Calculations on AuGaSn in I4mm with PBEsol yield a density of states within about 0.2 eV of the Fermi level of 0.432 states/eV per atom and a mean Fermi velocity of 10.61 10⁵ m/s.
Calculations on Hg in P6/mmm (-1.6% [0001] uniaxial strain) with PBE+D3 (remark: doubtful) yield a density of states within about 0.2 eV of the Fermi level of 0.156 states/eV per atom.
With rev-vdW-DF2, we obtain for MoSn2Se6 in C2/m (remark: not the ground state) a density of states within about 0.2 eV of the Fermi level of 0.564 states/eV per atom, a spin polarisation near the Fermi level of 21.31 % and a largest spin moment on one atom of 0.468 μB.
With r2SCAN, we obtain for Fe<sub>2</sub>Mn<sub>2</sub>Ni<sub>3</sub>Pd in Pmmm a density of states within about 0.2 eV of the Fermi level of 0.527 states/eV per atom, a spin polarisation near the Fermi level of -45.20 % and a largest spin moment on one atom of 3.768 μB.
With revPBE, we obtain for CoNi2Si6 in P-3m1 (-0.75% biaxial strain in the (0001) plane) a density of states within about 0.2 eV of the Fermi level of 0.206 states/eV per atom, an energy relative to the unstrained cell of 1.514 meV/atom and a mean in-plane stress, positive in tension of -2.461 GPa.
Calculations on MoO<sub>6</sub>Re in P4mm (+1% [100] uniaxial strain) with LDA yield a density of states within about 0.2 eV of the Fermi level of 0.161 states/eV per atom.
With PW91, we obtain for NiRuSi<sub>4</sub> in R-3m (pressurized to 6 GPa) a density of states within about 0.2 eV of the Fermi level of 0.338 states/eV per atom.
Calculations on ordered Hf<sub>0.5</sub>Ti<sub>0.5</sub>C in R-3m (-2.25% (0001) biaxial strain, out-of-plane dimension fixed) with r2SCAN yield a density of states within about 0.2 eV of the Fermi level of 0.126 states/eV per atom and a mean in-plane stress, positive in tension of -15.66 GPa.
With PBEsol, we obtain for GeNbSiV in Pmmm a density of states within about 0.2 eV of the Fermi level of 0.653 states/eV per atom and a mean Fermi velocity of 4.875 10⁵ m/s.
Experiment gives FeNi3 (Cu3Au type, Pm-3m) at ambient pressure an ordered moment of 2.97 μB (for Fe, ordered, neutron diffraction). Calculations on L12 FeNi<sub>3</sub> in Pm-3m (pressurized to 7.5 GPa) with r2SCAN yield a density of states within about 0.2 eV of the Fermi level of 0.585 states/eV per atom, a mean Fermi velocity of 3.851 10⁵ m/s, a spin polarisation near the Fermi level of -57.51 % and a largest spin moment on one atom of 3.130 μB.
Calculations on a sheet of MoReS2Te2 (+2.4% uniaxial strain along a shortest lattice vector) with r2SCAN yield a density of states within about 0.2 eV of the Fermi level of 0.546 states/eV per atom.
With PBE+D3(BJ), we obtain for HgSr in Pm-3m a density of states within about 0.2 eV of the Fermi level of 0.624 states/eV per atom and a mean Fermi velocity of 6.352 10⁵ m/s.
With r2SCAN, we obtain for HfN<sub>4</sub>Sc<sub>3</sub> in Pm-3m (+3% [001] uniaxial strain) a density of states within about 0.2 eV of the Fermi level of 0.142 states/eV per atom, an energy relative to the unstrained cell of 11.85 meV/atom and a uniaxial stress, positive in tension of 10.73 GPa.
With MS2, we obtain for Cu<sub>3</sub>PS<sub>4</sub> in Pm (+1.6% (001) biaxial strain) a density of states within about 0.2 eV of the Fermi level of 0.404 states/eV per atom.
Calculations on Ag<sub>2</sub>BiCa<sub>4</sub>Pb in R-3m with r2SCAN+rVV10 yield a density of states within about 0.2 eV of the Fermi level of 0.253 states/eV per atom.
With PBEsol, we obtain for TiTaNb2Co4 in Amm2 (-1.6% uniaxial strain along [001]) a density of states within about 0.2 eV of the Fermi level of 0.907 states/eV per atom, an energy relative to the unstrained cell of 1.849 meV/atom and a uniaxial stress, positive in tension of -2.785 GPa.